Computed values

Formula & Symmetry & Method & Energy of formation [eV per atom] \\
\hline
Y2AuAgSb4 & P-4m2 & PET-OMat-S (machine-learned potential) & -0.64 \\